First-principles data

hydroxylated monoclinic HfO2(-111), with 2.3 terminal OH, 2.3 bridging OH and 2.3 H2O per nm², N atom (in C9H17N2Zr; bonded to 2 C and Zr; N-C 1.44 Å, N-Zr 2.08 Å) of the adsorbed product of the step O-H* + ZrCp(NMe2)3 → O-Zr(C5H5)(NMe2)2* + HNMe2, coverage 0.76 per nm² by HSE06 ΔSCF on r2SCAN+rVV10 geometries (remark: not checked against measurements; the product may have lower forms) → N 1s core-level binding-energy shift relative to N bonded to 2 C and Zr in gaseous ZrCp(NMe2)3, averaged over 3 such atoms -0.52 eV
commensurately strained Al0.25Ga0.75N on (0001) GaN, N atom (bonded to 3 Ga at 1.91 to 1.97 Å and 1 Al at 1.93 Å; 2.3 Å from the defect's centre; 1.6 Å into the Al0.25Ga0.75N from the interface at the N face (000-1) of GaN) at interstitial H (charge -1; 0.3 Å into the Al0.25Ga0.75N from the interface at the N face (000-1) of GaN) in a stack by HSE06 ΔSCF (remark: atoms' shifts narrowly missed their lab check; one small model of the interface; the alloy is an ordered stand-in) → N 1s binding energy shift with respect to the same atom without the defect -0.80 eV
AlN, Hf–N defect pair (Hf_Al–N_i), charge 0, atom: N with 1 N at 1.49 Å, 2 Al at 1.78 to 1.90 Å and 1 Hf at 2.06 Å, part of the defect by HSE06 ΔSCF on r2SCAN geometries (remark: such values missed their lab check) → N 1s core-level binding energy shift from the defect-free crystal 0.20 eV
Ru(0001) with 1 ML of H in fcc sites, N atom (in C11H24HfN3, which has no bond to the surface; bonded to H, 2 C and Hf) of reacted HfCp(NMe2)3 (turned into C11H24HfN3 (with H from the slab, with no bond to the surface)), coverage 0.99 per nm² by r2SCAN ΔSCF on r2SCAN+rVV10 geometries (remark: not checked against measurements; other products may be lower; the hole is probably overscreened in this small cell; a charge-transfer final state, so the main line may lie higher) → core-level N 1s binding-energy shift (relative to N bonded to 2 C and Hf in gaseous HfCp(NMe2)3, a mean over 3 such atoms, after adding the adsorbate-free surface's work function) 3.03 eV, final-state (screening) part of the N 1s shift (relative to N bonded to 2 C and Hf in gaseous HfCp(NMe2)3, a mean over 3 such atoms, after adding the adsorbate-free surface's work function) -1.24 eV